{"compound": "trigonal Pd5CuSn6", "space_group": "P-3m1", "method": "WC", "electronic DOS in a window of about ±0.4 eV centered on the Fermi energy [states/eV per atom]": 0.399}
{"compound": "orthorhombic Ta2ZrTiO8", "space_group": "Pmm2", "method": "SCAN", "remark": "doubtful", "electronic DOS in a window of about ±0.4 eV centered on the Fermi energy [states/eV per atom]": 0.502, "spin polarization ratio near the Fermi energy [%]": 27.39}
{"compound": "tetragonal Zn2Ge3Cu3O8", "space_group": "P4mm", "method": "rev-vdW-DF2", "remark": "doubtful", "electronic DOS in a window of about ±0.4 eV centered on the Fermi energy [states/eV per atom]": 0.280, "spin polarization ratio near the Fermi energy [%]": -2.73}
{"compound": "tetragonal Sr3Hf2NbO9", "space_group": "P4/mmm", "method": "WC", "remark": "doubtful", "electronic DOS in a window of about ±0.4 eV centered on the Fermi energy [states/eV per atom]": 0.154}
{"compound": "hexagonal Na5LiSe6", "space_group": "P-62m", "system": "P = 6 GPa", "method": "PBEsol", "remark": "doubtful: the k-mesh, or the interpolation on it, may be too coarse", "electronic DOS in a window of about ±0.4 eV centered on the Fermi energy [states/eV per atom]": 0.309}
{"compound": "tetragonal Ta", "space_group": "P4_2/mnm", "system": "uniaxially strained by -2% along [001]", "method": "PBEsol", "electronic DOS in a window of about ±0.4 eV centered on the Fermi energy [states/eV per atom]": 0.850, "E(ε) − E(0) [meV per atom]": 5.054, "axial stress under uniaxial loading (tensile positive) [GPa]": -4.280}
{"compound": "monoclinic Si8C5Ge3", "space_group": "Pm", "method": "PBEsol", "electronic DOS in a window of about ±0.4 eV centered on the Fermi energy [states/eV per atom]": 0.193}
{"compound": "hexagonal Ta3FeS6", "space_group": "P6_322", "system": "uniaxially strained by -1.5% along [0001]", "method": "PBE", "electronic DOS in a window of about ±0.4 eV centered on the Fermi energy [states/eV per atom]": 0.364, "maximum atom-resolved spin moment [μB]": 0.031}
{"compound": "tetragonal Cr3MoO12", "space_group": "P4mm", "method": "PBEsol", "electronic DOS in a window of about ±0.4 eV centered on the Fermi energy [states/eV per atom]": 0.180}
{"compound": "tetragonal W2Al", "space_group": "P4_2/mnm", "system": "+1% equibiaxial strain in (110)", "method": "AM05", "electronic DOS in a window of about ±0.4 eV centered on the Fermi energy [states/eV per atom]": 0.545}
{"compound": "Ta2MoCo9", "space_group": "R3m", "system": "+1.6% biaxial strain in the (0001) plane, other dimensions held", "method": "PBEsol", "electronic DOS in a window of about ±0.4 eV centered on the Fermi energy [states/eV per atom]": 1.032, "mean biaxial stress (tension positive) [GPa]": 9.839}
{"compound": "trigonal W2MoReSe8", "space_group": "P3m1", "system": "ε = +2% along [1-100], all other strain components zero", "method": "PBE+D3(BJ)", "electronic DOS in a window of about ±0.4 eV centered on the Fermi energy [states/eV per atom]": 0.253, "spin polarization ratio near the Fermi energy [%]": 17.36, "maximum atom-resolved spin moment [μB]": 0.387, "E(ε) − E(0) [meV per atom]": 2.972, "axial stress under uniaxial loading (tensile positive) [GPa]": 2.726}
{"compound": "Sn7SiC8", "space_group": "P3m1", "system": "on the lattice of Ge7SiC8", "method": "optB88-vdW", "electronic DOS in a window of about ±0.4 eV centered on the Fermi energy [states/eV per atom]": 0.168}
{"compound": "NiAs-type NiTe", "method": "WC", "electronic DOS in a window of about ±0.4 eV centered on the Fermi energy [states/eV per atom]": 0.626}
{"compound": "trigonal Si3C2Ge", "space_group": "P3m1", "method": "SCAN", "electronic DOS in a window of about ±0.4 eV centered on the Fermi energy [states/eV per atom]": 0.230}
{"compound": "monoclinic W4Se3Te5", "space_group": "Pm", "system": "+1% equibiaxial strain in (001)", "method": "LDA", "electronic DOS in a window of about ±0.4 eV centered on the Fermi energy [states/eV per atom]": 0.278}